[r2SCAN+rVV10//rev-vdW-DF2] the reaction CH2CCHC* → CHCCHC* + H* on Ru(10-15) (remark: the same calculation in rev-vdW-DF2 missed its lab check): activation barrier from the adsorbed reactant = 0.85 eV